First-principles data

crystal & space group & case & theory & remark & result \\
\hline
alpha-Al2O3 & - & fluorine-chlorine pair (F_O–Cl_O), charge -1, spin 1/2, about C1 symmetry, nucleus: Cl with 4 Al at 2.20 to 2.43 Å and 1 F at 2.37 Å, part of the defect, 2.43 Å from the atom with the most spin & hybrid DFT (HSE06) & this charge is never the stable one; the isotropic part lacks core polarization; in a test radical the isotropic part was over 25% off the all-electron value & smallest-magnitude principal value of the ³⁵Cl hyperfine tensor 18.4 MHz; principal component of A(³⁵Cl) with the second-largest magnitude 18.7 MHz; ³⁵Cl HFC tensor principal component (largest in magnitude) 22.9 MHz \\
amorphous multicomponent oxide with In, Ga and Zn cations in a mole ratio of 3:1:2 & - & In atom (bonded to 6 O; 3.20 Å from the defect) at interstitial H (charge +1; as a hydroxyl; nearest metals Zn at 2.4 Å, Zn at 2.5 Å, Zn at 2.7 Å, Zn at 2.8 Å and Ga at 3.1 Å) & HSE06 on r2SCAN geometries & such values missed their lab check, which had only other elements; a learned potential made the glass & ¹¹⁵In quadrupolar coupling constant C_Q -71 MHz \\
bare TiSi2 (001) substrate (C54 phase) & - & surface Ti atom (bonded to 7 Si, and to 5 C of the adsorbate; 0.4 Å above the adsorbate-free surface's top heavy atom) beside reacted TiCp(NMe2)3 (split into C6H18N3Ti (on Si and Ti) and C5H5 (on Ti)), surface concentration Γ = 0.64 nm⁻² & RPBE ΔSCF on r2SCAN+rVV10 geometries & its lab check passed, but had no case like this; the thin slab distorts; the surface is metastable, as it has a lower form; its calibration, in a metal, may not carry over; other products may be lower & Ti 2p3/2 binding energy (referenced to the Fermi level, calibrated to one measured line) 454.24 eV \\
cubic AlRu & Pm-3m & vacancy-mediated migration of lanthanum, solute La substituted for Ru plus an Ru vacancy as the starting pair, whose minimum-energy configuration has La on the Al site, rich conditions bounded by the pure elements or by vacancies forming spontaneously, ignoring competing phases & DFT (r2SCAN) & this method missed its lab check; an upper bound; diffusion in real samples may be far faster & diffusion activation energy at the equilibrium vacancy concentration under Ru-rich conditions 3.69 eV; diffusion activation energy at the equilibrium vacancy concentration under Al-rich conditions 2.27 eV \\
cubic AlNi & Pm-3m & solute V atoms, Δμ_i ≤ 0 and vacancy E_f ≥ 0 as the only bounds on the rich limits, no limits from other compounds & DFT (r2SCAN) & this method missed its lab check & equilibrium activation energy for diffusion by the Al vacancy mechanism, relative to its most stable site (Ni-rich limit) 2.99 eV; equilibrium E_a for Al-vacancy-assisted diffusion from the ground-state site, Al-rich 4.70 eV \\
antipolar orthorhombic (Pbca) ZrO2 with Tb on 6.25% of the cation sites and compensating vacancies on 1.56% of the O sites & - & stress-free, one quasi-random Zr30Tb2O63 cell & DFT-PBEsol & not checked against measurements & ΔE vs. Pca2_1 -6.0 meV per formula unit \\
bare Pt(111) & - & O atom (in Cl3MoO; bonded to Mo) of the adsorbed product of the step MoOCl4 → MoOCl3* + Cl*, coverage 0.94 per nm² & r2SCAN ΔSCF on r2SCAN+rVV10 geometries & its lab check passed, but had no case like this; the program warned about the relaxation's electronic state; the product may have lower forms & O 1s binding energy (referenced to the Fermi level, calibrated to one measured line) 530.14 eV \\
Si-Si bond cleavage in SiH(OH)2-SiH3 (a cluster model of silicon) by NH2O⁻ in aqueous solution & - & 3 extra explicit H2O, [etchant] = 1 M, associative pathway & ωB97M-V/SMD//B3LYP-D4 & this method missed its lab check & maximum Gibbs energy rise from the reactants or any minimum to a later transition state at 25 °C 32.0 kJ/mol; per-bond log10 TST rate (rate in s⁻¹) for 1 M etchant at T = 25 °C 7.2 \\
4H-SiC & P63mc & Mg on Si's site next to Si on C's site, 4H polytype, charge +1, spin 1/2, on the hexagonal site of Si and the quasi-cubic site of C, about Cs symmetry, nucleus: C with 3 Si at 1.87 to 1.99 Å and 1 Mg at 2.14 Å, 2.33 Å from the atom with the most spin, mean of 2 alike & DD-PBE0 on HSE06 geometries & this charge is never the stable one & ¹³C isotropic hyperfine parameter a_iso 36.6 MHz; b(¹³C) (where A∥ = a + 2b) 6.84 MHz; atomic spin population (Voronoi partitioning) 0.071 electrons \\
clean a-HfO2 slab & - & surface O atom (bonded to H and 2 Hf; donating an H bond to O; 0.2 Å above the adsorbate-free surface's top heavy atom) beside reacted EtOH (split into C2H5O (on Hf) and H (on O)), surface concentration Γ = 0.84 nm⁻² & HSE06 ΔSCF on r2SCAN+rVV10 geometries & its lab check passed, but had no case like this; one small patch, and a learned potential made the glass; other products may be lower & O 1s core ionization energy (relative to the vacuum level of the surface with no adsorbate, calibrated using one experimental peak) 536.98 eV; O 1s binding energy shift relative to the substrate peak 1.36 eV \\
short-circuited Ru(0001)/ZrO2(111)/Ru(0001) capacitor with a polar Pca2_1 film & - & 6 cation planes thick, hcp Ru strained to fit the film, abrupt single-domain model, polarization counted from cubic fluorite, with 1/2 N added for each outermost cation at its top interface, polarized toward the top interface & LDA on r2SCAN+rVV10 geometries & the same calculation in HSE06 missed its lab check & Schottky barrier for electrons Φ_Bn (P away from the contact) 1.39 eV; Schottky barrier for electrons Φ_Bn (P toward the contact) 1.71 eV; φ_Bp at the interface where P points from the electrode into the film 2.40 eV; hole injection barrier at the electrode to which the polarization points 2.08 eV \\
Mo at the Σ9 (114)[1-10] symmetric tilt grain boundary in fcc Ir & - & substituting for Ir, 0.8 solute atoms per nm² & DFT (r2SCAN) & a lower structure may exist & minimum Mo-Ir internuclear distance 2.65 angstrom; Bader charge of the Mo solute 1.23 e; increase in normal expansion over the pure, solute-free grain boundary 0.00 angstrom \\
InN (10-10) surface, otherwise clean & - & reaction In(CH3)2* + H* → InCH3* + CH4(g) (elimination from an adsorbed fragment; the group's CH3 leaves with the other site's H) at two bonded surface atoms (In-H and N-In(CH3)2), 1.61 nm² surface cell & r2SCAN+rVV10 & not checked against measurements; the surface rearranged as it relaxed & energy of desorption of the gaseous product 0.27 eV \\
V_O filled by one H in amorphous In-Sb-O, In:Sb = 5:1 & - & - & HSE06 (relaxed in HSE06) & a learned potential made the glass; not checked against measurements; in r2SCAN it would probably ionise first at some sites & standard deviation among sites of the lowest single-hop barrier for hydrogen hopping from a metal to a hydroxyl, charge state +1 0.57 eV; SD over sites of the lowest one-hop barrier, H moving among the metal atoms, q = +1 0.61 eV \\
C on the Si site near the interface of SiO2 on Si3N4 & - & 1.8 Å deep in the a-SiO2 layer measured from interface 2, bonded to 1 N and 3 O & hybrid DFT (HSE06) & one site in one model; its depth differs with its charge & net spin polarization N↑ − N↓ in charge state -1 1 μB; d(C–O), shortest bond of the C atom, q = -1 1.334 angstrom; partial charge of the carbon atom from intrinsic atomic orbitals, charge state -1 0.40 e; largest atomic Hirshfeld spin population, on C, charge state -1 0.55 μB \\
tetragonal Al3Ta & I4/mmm & D0₂₂-type, tensile strain along [100] with all other stress components relaxed & DFT (r2SCAN) & past the first instability in r2SCAN & strain energy at 13.8% tensile strain 174.9 meV atom⁻¹; strain energy at 14.6% tensile strain 193.9 meV atom⁻¹; strain energy at 15% tensile strain 201.9 meV atom⁻¹; strain energy at 15.6% tensile strain 215.0 meV atom⁻¹; strain energy at 16.2% tensile strain 227.5 meV atom⁻¹; strain energy at 17.5% tensile strain 214.8 meV atom⁻¹ \\
reaction Ti(N(CH3)2)2Cl2* → Ti(CH3NCH2)(N(CH3)2)Cl2* + H* on Si/Ti-terminated Ti5Si3(0001) & - & - & rev-vdW-DF2 & this method puts whole depositions too far uphill; the program warned about an electronic state & ΔE_rxn (species adsorbed separately) -1.22 eV \\
gas-phase abstraction Rh(Me-amd)(CO)2 + O → Rh(CH3NC(CH2)NCH3)(CO)2 + OH & - & Me-amd: N,N'-dimethylacetamidinate & PBE0-D3(BJ)//ωB97X-D3(BJ) & the same calculation in ωB97M-V missed its lab check on transition metals' reaction enthalpies & enthalpy of reaction at 298 K -35.2 kJ/mol \\
excess Y atom in non-crystalline Zr2Al2O7 & - & E_F at midgap & PBEsol on r2SCAN geometries & not checked against measurements; a learned potential made the glass & preferred charge state 3 e \\
symmetrically dimerized bare diamond(100)(2×1) surface & - & Hf atom (in C8H23HfN4; bonded to 4 N, and to C of the surface) of reacted Hf(NMe2)4 (split into C8H23HfN4 (on C) and H (on C)), surface concentration Γ = 0.99 nm⁻² & PBEsol ΔSCF on r2SCAN+rVV10 geometries & its lab check passed, but had no case like this; its calibration, in a metal, may not carry over; other products may be lower; less sure for a transition metal in a compound & Hf 4f7/2 core ionization energy (relative to the vacuum level of the surface with no adsorbate, calibrated using one experimental peak) 20.36 eV \\
ZrHfO4 & Pc & vacancy-gallium pair (V_O–Ga_Hf), polar orthorhombic phase, Hf and Zr in alternate (001) planes, charge -2, spin 1/2, on the O site with 2 Hf and 1 Zr at a mean 2.11 Å, about C1 symmetry, nucleus: O with 1 Hf at 2.02 Å and 2 Zr at 2.03 to 2.11 Å, 5.68 Å from the atom with the most spin & r2SCAN on HSE06 geometries & in a test radical the isotropic part was over 25% off the all-electron value & a_iso(¹⁷O) -13.5 MHz; anisotropic part b of the ¹⁷O hyperfine interaction (A∥ = a_iso + 2b) -1.54 MHz \\
Mg_Co at the Si-terminated CoSi2(111)/N-terminated WC-type TaN(0001) coincidence interface & - & substituting on the most open Co site, one solute atom per 0.86 nm², matched at 7:12 surface cells, rotated by 10.9°, TaN strained by -2.2% and -2.2% & DFT (r2SCAN) & not checked against measurements; an idealized interface, with no sites tried inside the TaN; may depend strongly on the coverage; a lower structure may exist; the clean interface may be only metastable; the solute relaxes over 1 Å off that site & segregation energy from its most stable form, off the lattice sites beside an empty Co site, in bulk CoSi2 (negative if bound) -3.16 eV \\
aqueous cleavage of the Si-C bond of SiF3-C≡CH (a cluster model of a low-k film, as made or after a plasma) by acid hydrolysis with H3O⁺ & - & 3 extra explicit H2O, [etchant] = 1 M, associative pathway & ωB97M-V/SMD//B3LYP-D4 & this method missed its lab check; probably too high, as the hydronium must stay beside the bond & ΔG‡ component at 25 °C from the electronic energy in vacuum 170.9 kJ/mol; continuum solvation component of the Gibbs free energy barrier at 25 °C -101.4 kJ/mol; contribution of the zero-point energy change to the free energy of activation at 25 °C -0.6 kJ/mol; thermal enthalpy contribution to the Gibbs free energy of activation at 25 °C -5.1 kJ/mol; entropic barrier −TΔS‡ at 25 °C 62.1 kJ/mol \\
interstitial oxygen near the interface between amorphous Al2O3 and monolayer MoS2 & - & 0.4 Å into the monolayer MoS2 from interface 1, bonded to 1 S at charge 0, bonded to 2 Al + 1 H at charge -2, Fermi level at the VBM of monolayer MoS2, against O2 molecules & r2SCAN+rVV10 & one site in one model; the defect moves or rebonds away from this site; its depth differs with its charge; not checked against measurements & defect formation energy E_f for q = -1 2.07 eV; defect formation energy E_f for q = -2 3.24 eV \\